Relaxed structures from a DFT study of these cases:
- an O vacancy with added H near the interface of monoclinic HfO2(001) on amorphous SiO2
- an O vacancy near the interface of monoclinic HfO2(001) on amorphous SiO2

They can include metastable forms and reference structures, such as a clean host or a free molecule. Learned potentials proposed many of the starting structures, and made any amorphous part.

A periodic cell (HHf50O177Si39, charge +2, net moment 1 μB), relaxed in r2SCAN:
267
Lattice="11.4649 0 0 0.1224 11.5557 0 0 0 26.6217" pbc="T T T"
O 0.511 4.084 0.043
O 10.473 1.835 0.092
O 2.879 8.648 0.069
O 7.915 8.826 0.075
O 3.435 11.325 0.088
O 1.194 6.726 0.191
O 6.126 4.168 0.297
O 2.769 2.307 0.498
O 9.587 5.302 0.48
O 0.578 9.296 0.507
O 7.444 0.239 0.606
Hf 5.671 11.395 0.64
O 5.466 7.007 0.707
Hf 3.557 6.775 0.87
Hf 9.974 9.013 0.943
Hf 0.762 2.234 1.209
Hf 7.735 4.492 1.238
Hf 9.108 0.79 1.388
Hf 4.698 3.192 1.373
Hf 2.389 10.092 1.543
Hf 0.107 5.588 1.561
O 3.579 4.916 1.735
Hf 6.8 8.002 1.657
O 1.173 0.313 1.771
O 8.277 2.683 1.804
O 5.808 9.73 1.865
O 10.601 7.351 1.98
O 5.442 1.448 2.352
O 10.11 10.691 2.386
O 0.883 3.775 2.534
O 7.718 6.171 2.455
O 3.257 8.337 2.555
O 10.79 1.751 2.729
O 8.588 8.677 2.699
O 6.264 4.025 2.821
O 1.607 6.267 2.845
O 3.816 10.961 2.795
O 3.513 2.858 3.224
O 10.284 5.114 3.206
O 8.118 0.561 3.276
O 1.228 9.738 3.282
O 5.858 7.583 3.479
Hf 0.186 0.002 3.638
Hf 7.112 2.291 3.669
Hf 2.588 4.626 3.682
Hf 9.461 6.972 3.684
Hf 4.8 9.346 3.738
Hf 3.942 1.057 4.015
Hf 10.828 3.36 4.134
Hf 1.74 7.93 4.124
Hf 8.636 10.303 4.077
Hf 6.282 5.694 4.155
O 1.906 0.798 4.41
O 6.618 10.045 4.441
O 8.822 3.047 4.5
O 4.285 5.402 4.474
O 11.188 7.576 4.559
O 5.83 1.315 5.031
O 10.52 10.549 5.045
O 1.277 3.638 5.102
O 8.185 5.936 5.109
O 3.615 8.248 5.166
O 11.115 1.476 5.327
O 6.563 3.784 5.388
O 2.027 6.08 5.43
O 8.901 8.395 5.354
O 4.332 10.715 5.362
O 3.566 2.041 5.921
O 8.249 11.303 5.922
O 10.466 4.4 5.954
O 1.338 8.952 5.97
O 5.922 6.592 6.055
Hf 1.56 1.746 6.267
Hf 8.446 4.073 6.325
Hf 10.808 8.639 6.321
Hf 6.246 10.976 6.279
Hf 3.895 6.37 6.37
Hf 9.87 0.437 6.685
Hf 5.292 2.752 6.705
Hf 0.737 5.071 6.775
Hf 7.661 7.365 6.763
Hf 3.082 9.654 6.754
O 2.086 11.435 7.041
O 8.941 2.262 7.13
O 4.317 4.534 7.14
O 6.653 9.127 7.088
O 11.274 6.864 7.234
O 6.186 1.061 7.658
O 1.628 3.369 7.725
O 10.852 10.298 7.653
O 8.535 5.673 7.773
O 3.967 7.96 7.786
O 0.065 1.321 7.941
O 4.745 10.544 7.944
O 6.981 3.649 8.001
O 9.308 8.225 8.001
O 2.402 5.936 8.064
O 8.802 0.125 8.504
O 4.28 2.45 8.578
O 2.025 9.328 8.646
O 11.123 4.721 8.651
O 6.63 7.059 8.704
Hf 7.883 1.901 8.891
Hf 3.286 4.201 8.947
Hf 5.618 8.826 8.925
Hf 1.06 11.146 8.86
Hf 10.187 6.536 9.031
Hf 4.674 0.604 9.29
Hf 9.33 9.87 9.313
Hf 0.131 2.894 9.367
Hf 7.07 5.226 9.416
Hf 2.409 7.517 9.48
O 2.675 0.32 9.645
O 7.34 9.617 9.674
O 9.607 2.467 9.896
O 5.042 4.93 9.862
O 0.444 7.143 9.948
O 11.237 10.128 10.217
O 6.554 0.879 10.256
O 2.034 3.11 10.318
O 8.933 5.438 10.421
O 0.434 0.991 10.527
O 4.352 7.74 10.451
O 5.076 10.21 10.528
O 7.311 3.335 10.552
O 2.726 5.582 10.652
O 9.589 8.012 10.67
O 8.917 11.033 11.088
O 4.303 1.567 11.163
O 11.267 3.794 11.311
O 2.045 8.492 11.414
Hf 2.293 1.175 11.539
O 6.678 6.145 11.525
Hf 9.21 3.684 11.609
Hf 4.675 5.965 11.597
Hf 11.445 8.477 11.626
Hf 7.011 10.515 11.558
Hf 10.543 0.113 11.814
Hf 6.114 2.247 11.789
Hf 1.627 4.448 11.993
Hf 3.858 9.382 11.961
O 2.874 11.01 12.229
Hf 8.383 7.09 12.269
O 7.45 8.792 12.305
O 4.956 3.878 12.51
O 10.837 9.985 12.718
O 9.594 1.726 12.818
O 7.163 0.723 12.885
O 2.556 2.865 12.982
O 7.586 3.142 13.086
O 9.436 5.054 13.061
O 10.592 7.239 13.059
O 5.405 10.553 13.06
O 0.648 0.811 13.152
O 3.183 5.561 13.161
O 4.252 7.758 13.206
O 0.615 5.176 13.466
Si 4.037 3.106 13.62
Si 8.201 1.752 13.662
O 4.769 1.617 13.752
Si 10.658 5.783 13.859
Si 3.276 6.846 14.142
O 1.43 10.014 14.186
Si 5.016 0.026 14.274
O 8.195 7.049 14.277
Si 0.729 11.47 14.488
O 1.876 7.522 14.589
O 3.868 10.987 15.035
O 4.106 3.762 15.087
O 10.677 11.227 15.074
O 8.175 1.64 15.283
Si 1.361 8.868 15.313
O 6.115 0.152 15.444
O 10.559 5.554 15.466
O 3.966 6.48 15.551
O 8.776 9.313 15.587
Si 8.221 7.769 15.694
O 1.498 0.439 15.765
O 11.3 8.746 15.789
Si 10.209 9.947 15.979
Si 6.929 1.256 16.279
O 6.719 7.766 16.317
Si 2.83 11.011 16.26
O 6.037 2.618 16.544
O 2.326 9.461 16.503
Si 4.644 3.398 16.551
O 9.06 7.012 16.888
Si 10.314 6.003 17.007
Si 3.943 6.414 17.131
O 3.453 2.715 17.346
O 4.903 4.939 17.305
O 10.217 10.434 17.503
O 3.393 0.074 17.579
O 0.164 6.783 17.555
O 7.283 0.665 17.733
O 4.655 7.67 17.809
Si 6.199 8.224 17.763
O 2.611 6.055 17.911
O 6.463 9.785 17.896
O 10.088 4.812 18.135
H 5.382 4.994 18.227
Si 3.093 1.478 18.341
O 1.542 1.534 18.704
Si 1.247 6.482 18.706
Si 7.105 10.984 18.774
O 6.848 7.484 19.062
Si 10.11 10.58 19.1
O 8.522 10.609 19.464
O 10.727 0.38 19.553
O 4.101 1.654 19.576
Si 10.791 4.434 19.593
O 0.731 5.255 19.616
O 1.522 7.773 19.609
O 11.122 2.881 19.828
O 10.866 9.345 19.826
Si 0.411 1.463 19.866
Si 6.268 6.201 19.851
O 5.96 11.253 19.874
O 7.463 5.241 20.268
O 1.873 10.212 20.45
Si 0.841 8.954 20.471
Si 4.892 0.742 20.664
O 9.887 4.835 20.883
O 5.266 6.541 21.078
O 1.207 1.073 21.245
O 5.979 1.651 21.428
Si 8.428 4.94 21.547
O 3.711 0.064 21.571
Si 2.226 11.303 21.617
O 5.256 4.054 21.91
O 0.629 8.507 22.014
O 7.826 3.557 22.199
Si 6.326 2.917 22.356
Si 4.995 5.582 22.381
O 8.348 6.209 22.573
O 3.532 5.727 22.988
O 1.739 10.64 23.034
Si 0.769 9.349 23.393
O 6.013 5.905 23.587
O 6.073 2.381 23.867
Si 7.415 6.627 23.864
O 10.78 9.81 23.906
O 7.125 8.177 24.18
O 10.126 0.696 24.307
O 11.223 2.985 24.403
O 1.727 4.639 24.358
Si 3.24 5.147 24.491
O 8.28 10.409 24.469
O 3.516 1.427 24.575
O 1.336 8.408 24.578
O 10.727 5.508 24.732
Si 9.81 10.757 24.772
Si 4.815 2.402 24.87
O 4.202 3.886 24.853
Si 0.334 4.354 25.05
Si 11.077 1.611 25.192
O 8.138 6.007 25.177
Si 7.268 9.406 25.252
O 3.482 6.225 25.617
O 1.112 1.071 25.667
Si 9.658 6.206 25.722
O 5.933 10.191 25.675
Si 2.746 1.094 25.968
O 10.117 7.714 25.976
Si 1.377 8.215 26.177
O 5.212 1.826 26.353
O 9.974 10.752 26.393

A periodic cell (HHf50O177Si39, charge +3), relaxed in r2SCAN:
267
Lattice="11.4649 0 0 0.1224 11.5557 0 0 0 26.6217" pbc="T T T"
O 10.46 1.804 0.112
O 0.409 4.1 0.093
O 2.873 8.668 0.07
O 3.416 11.363 0.087
O 9.301 5.379 0.16
O 1.187 6.75 0.21
O 6.141 4.208 0.313
O 2.76 2.345 0.5
O 0.561 9.301 0.519
O 7.432 0.205 0.625
O 5.443 7.02 0.673
Hf 5.646 11.415 0.687
Hf 3.543 6.795 0.905
Hf 9.953 9.012 0.911
Hf 0.748 2.234 1.226
Hf 7.758 4.491 1.24
Hf 9.089 0.782 1.403
Hf 4.714 3.216 1.397
Hf 2.383 10.107 1.546
Hf 0.137 5.613 1.581
Hf 6.785 7.987 1.639
O 1.169 0.319 1.772
O 8.27 2.668 1.811
O 3.583 4.93 1.755
O 10.538 7.308 1.916
O 5.806 9.716 1.859
O 5.437 1.442 2.355
O 10.105 10.679 2.374
O 7.701 6.165 2.456
O 0.892 3.771 2.555
O 3.245 8.333 2.558
O 10.785 1.748 2.738
O 8.575 8.671 2.671
O 6.242 4.008 2.839
O 1.597 6.262 2.847
O 3.83 10.96 2.782
O 10.232 5.082 3.123
O 3.519 2.858 3.235
O 8.114 0.552 3.288
O 1.232 9.743 3.286
O 5.833 7.565 3.458
Hf 0.179 0 3.645
Hf 7.113 2.288 3.683
Hf 2.589 4.612 3.702
Hf 9.436 6.96 3.666
Hf 4.801 9.337 3.74
Hf 3.94 1.051 4.027
Hf 10.824 3.357 4.136
Hf 1.737 7.936 4.137
Hf 8.633 10.291 4.075
Hf 6.273 5.684 4.159
O 1.905 0.791 4.412
O 6.616 10.026 4.445
O 8.823 3.04 4.504
O 4.28 5.39 4.493
O 11.176 7.571 4.525
O 5.828 1.308 5.036
O 10.516 10.542 5.039
O 1.276 3.631 5.113
O 8.181 5.93 5.098
O 3.615 8.245 5.171
O 11.113 1.473 5.329
O 8.895 8.386 5.343
O 6.567 3.777 5.398
O 2.025 6.079 5.436
O 4.331 10.709 5.363
O 3.565 2.036 5.928
O 10.466 4.418 5.933
O 8.248 11.293 5.92
O 1.333 8.943 5.969
O 5.919 6.596 6.051
Hf 1.559 1.738 6.276
Hf 8.448 4.068 6.329
Hf 10.801 8.628 6.317
Hf 6.246 10.967 6.286
Hf 3.895 6.364 6.383
Hf 9.868 0.427 6.688
Hf 5.294 2.744 6.715
Hf 0.738 5.064 6.785
Hf 7.657 7.361 6.765
Hf 3.084 9.646 6.763
O 2.088 11.425 7.046
O 8.948 2.258 7.134
O 6.66 9.126 7.104
O 4.327 4.531 7.154
O 11.273 6.859 7.229
O 10.852 10.287 7.648
O 6.189 1.052 7.663
O 1.633 3.359 7.732
O 8.532 5.671 7.763
O 3.969 7.952 7.799
O 0.068 1.31 7.945
O 6.986 3.641 8.006
O 9.307 8.217 8.003
O 4.744 10.534 7.951
O 2.404 5.926 8.083
O 8.799 0.111 8.504
O 4.287 2.442 8.588
O 11.123 4.71 8.648
O 6.625 7.049 8.705
O 2.025 9.317 8.65
Hf 7.889 1.893 8.896
Hf 5.619 8.817 8.941
Hf 1.062 11.134 8.864
Hf 3.301 4.195 8.96
Hf 10.186 6.528 9.036
Hf 4.675 0.592 9.301
Hf 9.326 9.86 9.319
Hf 0.142 2.885 9.37
Hf 7.075 5.218 9.416
Hf 2.411 7.512 9.498
O 2.679 0.306 9.656
O 7.341 9.593 9.701
O 9.617 2.453 9.901
O 5.051 4.925 9.886
O 0.443 7.136 9.954
O 11.234 10.114 10.215
O 6.558 0.869 10.261
O 2.049 3.102 10.321
O 8.939 5.408 10.393
O 0.444 0.982 10.53
O 4.359 7.732 10.48
O 5.076 10.2 10.546
O 7.317 3.324 10.552
O 2.743 5.582 10.686
O 9.582 7.994 10.69
O 8.921 11.025 11.094
O 4.31 1.554 11.18
O 11.286 3.779 11.321
O 2.045 8.483 11.427
Hf 2.301 1.159 11.551
Hf 9.219 3.685 11.597
Hf 4.693 5.96 11.628
O 6.694 6.155 11.553
Hf 11.442 8.476 11.63
Hf 7.012 10.518 11.57
Hf 10.547 0.117 11.81
Hf 6.124 2.243 11.791
Hf 1.651 4.437 11.991
Hf 3.86 9.365 11.988
O 2.878 10.997 12.247
Hf 8.37 7.114 12.332
O 7.463 8.817 12.369
O 4.971 3.87 12.511
O 10.864 9.995 12.719
O 9.611 1.725 12.819
O 7.174 0.726 12.889
O 2.566 2.861 13.004
O 9.447 5.083 13.033
O 7.606 3.146 13.084
O 10.543 7.3 13.111
O 5.404 10.557 13.073
O 0.655 0.782 13.163
O 3.25 5.542 13.24
O 4.265 7.766 13.272
O 0.645 5.292 13.382
Si 4.05 3.113 13.628
Si 8.219 1.754 13.656
O 4.788 1.625 13.777
Si 10.671 5.811 13.819
Si 3.334 6.827 14.23
O 1.443 9.96 14.211
Si 5.025 0.03 14.286
O 8.149 7.028 14.36
Si 0.723 11.418 14.484
O 1.919 7.472 14.681
O 4.14 3.772 15.101
O 3.877 11.017 15.065
O 10.671 11.177 15.074
O 8.198 1.639 15.279
O 6.144 0.127 15.445
O 10.61 5.493 15.409
Si 1.391 8.833 15.361
O 4.034 6.514 15.675
O 8.792 9.264 15.676
O 1.472 0.4 15.773
Si 8.279 7.709 15.791
O 11.334 8.729 15.862
Si 10.228 9.922 16.018
Si 6.963 1.23 16.269
Si 2.824 11.006 16.274
Si 4.662 3.349 16.545
O 2.369 9.445 16.533
O 6.053 2.577 16.56
O 6.855 7.626 16.59
Si 10.441 5.933 16.949
O 9.212 6.967 16.923
O 3.445 2.717 17.337
Si 4.057 6.372 17.254
O 5.019 4.868 17.353
O 0.329 6.654 17.481
O 10.238 10.46 17.528
O 3.346 0.083 17.609
O 7.328 0.662 17.73
O 6.459 9.802 17.898
O 10.196 4.713 18.043
H 5.713 4.806 18.034
Si 6.298 8.223 17.962
O 2.742 5.978 18.051
O 4.822 7.522 18.052
Si 3.048 1.496 18.341
O 1.497 1.602 18.707
Si 1.321 6.435 18.726
Si 7.118 11.001 18.774
Si 10.114 10.586 19.121
O 6.95 7.787 19.421
Si 10.808 4.412 19.537
O 8.522 10.605 19.483
O 10.717 0.389 19.595
O 4.05 1.661 19.583
O 1.518 7.764 19.592
O 0.719 5.259 19.665
O 10.86 9.339 19.841
Si 0.402 1.47 19.9
O 11.094 2.891 19.939
O 7.148 5.209 19.935
O 5.963 11.28 19.863
O 1.868 10.204 20.443
Si 6.645 6.667 20.498
Si 0.842 8.941 20.467
Si 4.859 0.74 20.643
O 9.708 4.906 20.67
Si 8.207 4.869 21.153
O 5.186 6.62 21.161
O 1.226 1.068 21.252
O 5.925 1.683 21.399
O 3.714 0.035 21.565
Si 2.227 11.285 21.617
O 5.138 4.081 21.913
O 7.755 6.5 21.854
O 0.642 8.484 22.009
O 7.702 3.645 22.052
Si 6.217 2.943 22.331
Si 4.87 5.592 22.42
O 1.739 10.626 23.029
O 3.432 5.735 23.055
Si 0.762 9.342 23.386
O 5.975 5.906 23.57
Si 7.281 6.815 23.609
O 6.085 2.406 23.845
O 10.759 9.812 23.851
O 6.934 8.293 24.066
O 10.12 0.69 24.3
O 11.095 3.027 24.45
O 8.484 6.172 24.393
O 8.264 10.402 24.43
O 1.793 4.399 24.471
O 3.534 1.478 24.587
Si 3.225 5.103 24.564
O 1.321 8.421 24.585
O 10.943 5.626 24.707
Si 9.797 10.746 24.745
Si 4.85 2.422 24.894
O 4.305 3.932 24.863
Si 0.336 4.336 25.089
Si 11.04 1.62 25.203
Si 7.202 9.465 25.227
Si 9.697 6.302 25.485
O 1.105 1.133 25.644
O 3.419 6.216 25.652
O 5.892 10.267 25.662
O 10.107 7.789 25.888
Si 2.738 1.137 25.967
Si 1.371 8.232 26.184
O 5.244 1.854 26.371
O 9.947 10.73 26.363
O 7.85 8.784 26.617

A periodic cell (HHf50O177Si39, charge +1), relaxed in r2SCAN:
267
Lattice="11.4649 0 0 0.1224 11.5557 0 0 0 26.6217" pbc="T T T"
O 0.538 4.08 0.037
O 10.482 1.839 0.085
O 2.883 8.642 0.075
O 7.931 8.832 0.089
O 3.441 11.315 0.082
O 1.183 6.733 0.189
O 6.127 4.157 0.284
O 2.777 2.292 0.498
O 9.641 5.294 0.519
O 0.588 9.305 0.501
O 7.452 0.242 0.602
Hf 5.679 11.395 0.632
O 5.457 6.999 0.743
Hf 3.543 6.772 0.91
Hf 9.986 9.018 0.949
Hf 0.77 2.234 1.203
Hf 7.738 4.499 1.215
Hf 9.116 0.795 1.38
Hf 4.702 3.186 1.357
Hf 2.394 10.092 1.539
Hf 0.123 5.587 1.564
O 3.583 4.898 1.737
Hf 6.807 8.002 1.656
O 1.177 0.312 1.767
O 8.286 2.693 1.787
O 5.815 9.73 1.862
O 10.62 7.359 1.988
O 5.453 1.449 2.342
O 7.733 6.172 2.445
O 10.117 10.697 2.383
O 0.895 3.774 2.531
O 3.267 8.348 2.561
O 10.797 1.754 2.722
O 8.597 8.679 2.701
O 6.276 4.031 2.805
O 1.645 6.275 2.829
O 3.825 10.964 2.788
O 3.526 2.855 3.225
O 10.313 5.124 3.222
O 8.129 0.568 3.27
O 1.233 9.739 3.281
O 5.878 7.589 3.488
Hf 0.191 0.004 3.634
Hf 7.117 2.297 3.658
Hf 2.599 4.62 3.681
Hf 9.471 6.975 3.683
Hf 4.808 9.349 3.735
Hf 3.949 1.054 4.012
Hf 10.835 3.359 4.132
Hf 6.292 5.693 4.149
Hf 1.748 7.931 4.125
Hf 8.643 10.308 4.072
O 1.911 0.8 4.401
O 6.626 10.053 4.432
O 8.827 3.052 4.488
O 4.294 5.407 4.463
O 11.199 7.573 4.558
O 5.838 1.317 5.021
O 10.526 10.548 5.039
O 1.284 3.634 5.097
O 8.193 5.934 5.103
O 3.622 8.248 5.161
O 11.119 1.473 5.319
O 6.568 3.783 5.375
O 2.033 6.075 5.421
O 8.909 8.392 5.35
O 4.338 10.714 5.354
O 3.571 2.03 5.919
O 8.254 11.298 5.916
O 10.471 4.387 5.956
O 1.343 8.943 5.968
O 5.928 6.58 6.053
Hf 1.563 1.74 6.264
Hf 8.449 4.069 6.321
Hf 10.812 8.631 6.322
Hf 6.251 10.97 6.275
Hf 3.9 6.365 6.365
Hf 9.874 0.432 6.682
Hf 5.297 2.75 6.698
Hf 0.741 5.066 6.773
Hf 7.666 7.359 6.761
Hf 3.086 9.649 6.751
O 2.08 11.425 7.024
O 8.937 2.254 7.116
O 4.315 4.527 7.124
O 6.654 9.119 7.073
O 11.275 6.857 7.228
O 6.186 1.054 7.645
O 10.853 10.29 7.645
O 1.628 3.361 7.714
O 8.537 5.665 7.764
O 3.97 7.951 7.775
O 0.065 1.313 7.93
O 4.746 10.534 7.93
O 6.981 3.644 7.99
O 9.31 8.217 7.995
O 2.403 5.928 8.053
O 8.806 0.118 8.495
O 4.288 2.449 8.566
O 11.127 4.716 8.643
O 2.03 9.322 8.636
O 6.638 7.056 8.697
Hf 7.881 1.895 8.886
Hf 3.288 4.197 8.944
Hf 5.617 8.816 8.92
Hf 1.056 11.136 8.853
Hf 10.182 6.527 9.033
Hf 4.67 0.599 9.276
Hf 9.331 9.861 9.311
Hf 0.128 2.888 9.361
Hf 7.065 5.22 9.42
Hf 2.408 7.508 9.477
O 2.669 0.325 9.611
O 7.339 9.612 9.657
O 5.04 4.934 9.845
O 9.602 2.462 9.88
O 0.442 7.131 9.939
O 6.552 0.87 10.239
O 11.241 10.114 10.209
O 2.029 3.105 10.299
O 8.934 5.424 10.41
O 4.354 7.733 10.434
O 0.426 0.978 10.511
O 7.306 3.325 10.539
O 5.074 10.2 10.511
O 2.726 5.573 10.638
O 9.588 8.001 10.663
O 4.296 1.549 11.133
O 8.915 11.022 11.074
O 11.26 3.779 11.3
O 2.043 8.475 11.395
Hf 2.287 1.162 11.521
O 6.676 6.129 11.524
Hf 7.005 10.508 11.547
Hf 9.202 3.67 11.606
Hf 4.664 5.953 11.609
Hf 11.444 8.457 11.628
Hf 10.54 0.098 11.81
Hf 6.104 2.232 11.78
Hf 3.861 9.361 11.947
Hf 1.625 4.435 11.992
O 2.859 10.986 12.182
Hf 8.376 7.083 12.288
O 7.441 8.783 12.287
O 4.936 3.861 12.476
O 10.814 9.962 12.702
O 9.585 1.715 12.799
O 7.164 0.704 12.857
O 2.55 2.836 12.942
O 10.585 7.209 13.042
O 5.391 10.531 13.039
O 0.641 0.807 13.132
O 7.576 3.122 13.068
O 9.417 5.038 13.06
O 3.157 5.548 13.141
O 4.251 7.713 13.161
O 0.594 5.137 13.462
Si 4.027 3.078 13.602
O 4.78 1.592 13.691
Si 8.193 1.733 13.652
Si 10.645 5.759 13.862
Si 3.257 6.834 14.136
O 1.419 10.029 14.156
Si 5.012 0.013 14.255
O 8.201 7.069 14.286
O 1.841 7.545 14.481
Si 0.723 11.477 14.48
O 4.056 3.715 15.046
O 3.847 11.006 15.007
O 10.667 11.232 15.047
O 8.166 1.616 15.263
Si 1.356 8.866 15.271
O 6.125 0.117 15.403
O 10.542 5.534 15.463
O 3.896 6.533 15.55
O 8.773 9.329 15.588
Si 8.225 7.78 15.719
O 11.295 8.747 15.75
O 1.485 0.442 15.755
Si 10.211 9.952 15.965
Si 2.821 11.008 16.246
Si 6.895 1.253 16.253
O 6.74 7.768 16.35
O 5.995 2.588 16.462
Si 4.638 3.466 16.544
O 2.318 9.457 16.46
O 9.101 7.039 16.89
Si 10.332 6.004 17.01
Si 4.016 6.29 17.138
O 4.906 4.918 17.186
O 3.444 2.695 17.291
O 0.206 6.76 17.522
O 10.259 10.441 17.487
O 3.368 0.06 17.572
O 7.259 0.654 17.701
O 4.634 7.644 17.762
Si 6.157 8.206 17.787
O 2.644 6.015 17.928
O 6.404 9.786 17.892
O 10.091 4.824 18.143
Si 3.076 1.493 18.297
O 1.52 1.538 18.674
Si 1.29 6.463 18.684
Si 7.081 10.977 18.746
O 6.783 7.528 19.119
Si 10.106 10.586 19.082
H 5.214 5.491 19.274
O 8.513 10.6 19.415
O 10.708 0.393 19.546
O 4.061 1.649 19.553
Si 10.788 4.454 19.605
O 0.726 5.273 19.626
O 1.516 7.773 19.587
Si 0.402 1.473 19.844
O 11.118 2.895 19.835
O 10.859 9.357 19.824
O 5.977 11.29 19.88
Si 6.198 6.285 19.982
O 7.46 5.351 20.322
Si 0.839 8.948 20.449
O 1.87 10.209 20.436
Si 4.872 0.766 20.639
O 9.883 4.849 20.898
O 1.2 1.073 21.223
O 5.914 1.717 21.412
O 5.459 6.75 21.37
O 3.707 0.069 21.559
Si 8.417 4.966 21.555
Si 2.224 11.306 21.592
O 5.267 4.155 21.94
O 0.631 8.507 22.002
O 7.819 3.559 22.175
Si 6.303 2.97 22.335
Si 5.056 5.666 22.502
O 8.363 6.157 22.684
O 1.738 10.646 23.017
O 3.566 5.792 23.058
Si 0.779 9.35 23.376
O 6.054 2.415 23.849
O 6.027 5.82 23.787
O 10.792 9.807 23.907
Si 7.423 6.579 23.956
O 7.14 8.143 24.224
O 10.129 0.693 24.306
O 1.72 4.67 24.341
O 11.241 2.98 24.398
Si 3.237 5.158 24.52
O 8.29 10.395 24.47
O 3.517 1.414 24.567
O 1.348 8.417 24.573
O 10.718 5.497 24.746
Si 9.819 10.751 24.769
Si 4.809 2.403 24.859
O 4.159 3.871 24.894
Si 0.343 4.353 25.046
Si 11.085 1.607 25.185
O 8.141 6 25.299
Si 7.282 9.394 25.259
O 1.117 1.063 25.667
O 3.467 6.208 25.672
O 5.946 10.181 25.679
Si 9.685 6.202 25.762
Si 2.752 1.084 25.961
O 10.135 7.716 25.988
Si 1.383 8.219 26.17
O 5.215 1.814 26.339
O 9.981 10.754 26.391
